Calculated properties

According to rev-vdW-DF2, SnPtS$_3$ in R3m, #160 has a heat of formation of -0.40 eV/atom.

At the r2SCAN+rVV10 level, SiTeO$_5$ in P2$_1$, #4 shows a heat of formation of -1.88 eV/atom.

At the DFT-r2SCAN level, W$_2$N$_3$ in P6$_3$/mmc, #194 (non-spin-polarized) shows a heat of formation of -0.19 eV/atom.

At the DFT-r2SCAN level, ZnSiO$_2$ in P1, #1 shows a heat of formation of -2.24 eV/atom.

According to DFT-r2SCAN, Ag$_4$NiPa in F$\bar{4}$3m, #216 has a heat of formation of 0.27 eV/atom.

According to r2SCAN+U, zircon-type CrGdO$_4$ has a heat of formation of -2.75 eV/atom.

According to DFT-r2SCAN, Al$_4$Ca$_3$Sr$_3$Te$_2$O$_{18}$ in P321, #150 has a heat of formation of -2.79 eV/atom.

According to DFT-r2SCAN, VTcO4 in I41md has a heat of formation of -2.17 eV/atom.

According to r2SCAN+D4, La$_2$GeBr$_2$ in P$\bar{3}$m1, #164 has a heat of formation of -1.75 eV/atom.

At the r2SCAN+rVV10 level, Bi2Ge2S5 in P-1 shows a heat of formation of -0.34 eV/atom.

At the DFT-r2SCAN level, SnIrCo$_2$ in F$\bar{4}$3m, #216 shows a heat of formation of 0.05 eV/atom.

At the r2SCANh level, Al$_2$BeS$_4$ in Pc, #7 shows a heat of formation of -1.27 eV/atom.

According to DFT-r2SCAN, AlMn$_4$Si$_3$ in Cmcm, #63 has a heat of formation of -0.28 eV/atom.

According to DFT-r2SCAN, monoclinic Al2ZnB2ON4 in P21, #4 has a heat of formation of -1.38 eV/atom.

According to r2SCANh, Mn$_5$Mg$_6$Li$_{27}$N$_{22}$ in P1, #1 has a heat of formation of -0.62 eV/atom.

At the r2SCAN+rVV10 level, MgIn2SnTe4 in I-42m shows a heat of formation of -0.40 eV/atom.

According to DFT-r2SCAN, MoTaO in P$\bar{1}$, #2 has a heat of formation of -1.47 eV/atom.

According to DFT-r2SCAN, Th2GaP in Cmcm has a heat of formation of -1.14 eV/atom.

According to HSE06+D3, CrGa$_3$Te$_6$ in P2$_1$/m, #11 has a heat of formation of -0.41 eV/atom.

According to DFT-r2SCAN, Ti$_6$Ge in P2$_1$/m, #11 has a heat of formation of -0.24 eV/atom.

At the DFT-r2SCAN level, Ir$_5$Ni$_3$Ba$_2$ in R$\bar{3}$m, #166 shows a heat of formation of -0.06 eV/atom.

According to DFT-r2SCAN, B$_6$As in R$\bar{3}$m, #166 has a heat of formation of -0.21 eV/atom.

At the r2SCAN+rVV10 level, ScFeSe$_3$ in Fmm2, #42 shows a heat of formation of -1.12 eV/atom.

According to DFT-r2SCAN, SnMgP$_2$ in Pna2$_1$, #33 has a heat of formation of -0.41 eV/atom.